## adlayer of OH on the Si-terminated (101̄2) surface of NbSi₂, 1.53 nm² of surface per periodic cell
RPBE//rev-vdW-DF2 results
remark: not checked against measurements; the surface itself rearranges
adlayer formation energy per adsorbate at 7.8/nm², with gaseous H₂O and H₂ as reference states: -0.65 eV
adlayer formation energy per adsorbate at 9.8/nm², with gaseous H₂O and H₂ as reference states: -0.67 eV
adlayer formation energy per adsorbate at 11.7/nm², with gaseous H₂O and H₂ as reference states: -0.63 eV
adlayer formation energy per adsorbate at 13.7/nm², with gaseous H₂O and H₂ as reference states: -0.59 eV

## [SnF₂(H₂O)₄]2+ in water, octahedral, S = 0
ωB97M-V/SMD//B3LYP-D4 with no outer waters results
WBI(Sn–F): 0.56
lowest Sn–OH2 Wiberg bond index: 0.39
max Wiberg BO for Sn–aqua bonds: 0.40

## Mo atom adsorbed on Al-terminated Al₈Mo₃(001) (C2/m phase), ideally truncated crystal, lowest-energy surface termination, cell angle beta of 101 degrees
RPBE results
remark: the same calculation in r2SCAN missed its lab check on pure metals' adatoms; a lower path may exist; uses lower magnetic states in which it wasn't relaxed
migration energy perpendicular to [01̄0]: 2.00 eV
effective diffusion barrier across [01̄0], formation energy plus migration barrier, stoichiometric crystal at 300 °C: 2.64 eV

## (001) SrTiO₃/LaAlO₃ perovskite SL, P4bm phase, 3/1 cation-layer periodicity, no external stress
r2SCAN+rVV10 results
remark: not checked against measurements
fraction of O character at the top of the valence band: 0.95
normalized projection of the CBM onto Ti atoms: 0.95

## amorphous indium-zinc oxide (1:2 In:Zn), Zn atom (bonded to 4 O; 2.40 Å from the defect) at interstitial H (charge -1; as a hydroxyl; nearest metals Zn at 2.4 Å, In at 2.4 Å, In at 2.8 Å, Zn at 3.0 Å and In at 3.0 Å)
LAK on r2SCAN geometries results
remark: such values missed their lab check; a learned potential made the glass; it may ionize in a larger cell; metals trap two of the electrons, and in HSE06 such forms are almost never as stable as charge +1
nuclear quadrupole coupling constant C_Q of ⁶⁷Zn: -18.6 MHz

## a vacancy of Bi in free-standing monolayer BiOCl
r2SCAN+rVV10 results
remark: the same atoms are lower as another defect; such values missed their lab check
transition level ε(0/-) measured from the VBM: 0.33 eV
transition level ε(0/-) measured down from the CBM: 2.87 eV
(0/-1) transition level referenced to vacuum: -7.39 eV

## Yb-doped tetragonal (P42/nmc) Hf₀.₅Zr₀.₅O₂ with Yb on 12.5% of cation sites and compensating vacancies on 3.12% of O sites, fully relaxed Hf₁₄Zr₁₄Yb₄O₆₂ supercell, one special quasi-random structure
r²SCAN results
remark: not checked against measurements
shortest pseudocubic lattice parameter: 5.111 Å
bpc (apc ≤ bpc ≤ cpc): 5.115 Å
pseudocubic long-axis length: 5.155 Å

## isolated neutral As–Y diatomic system, lowest-energy spin-unrestricted solution found
scalar-relativistic MP2 results
remark: less sure, as one determinant describes the pair poorly; unlike r2SCAN's
number of unpaired electrons (nα − nβ) at r = 1.4 Å: 0.00